Calculated properties

r2SCAN gives triclinic SrCaB5O9Cl·H2O in P1 a per-atom electron population of the occupied H(1s) states of 0.4, an occupied H 1s band center relative to the valence band maximum of -7.19 eV, a per-atom electron population of the occupied B(2p) states of 1.1, an occupied B 2p band center relative to the valence band maximum of -5.15 eV, a per-atom electron population of the occupied O(2p) states of 5.0 and an occupied O 2p band center relative to the valence band maximum of -3.14 eV.

r2SCAN gives orthorhombic ZrRhP in Pnma a per-atom electron population of the occupied Zr(4d) states of 3.1, a mean energy of the filled zirconium 4d states measured from the Fermi level of -2.96 eV, a per-atom electron population of the occupied Rh(4d) states of 8.3, a mean energy of the filled rhodium 4d states measured from the Fermi level of -3.20 eV, a per-atom electron population of the occupied P(3p) states of 3.6 and a mean energy of the filled phosphorus 3p states measured from the Fermi level of -4.89 eV.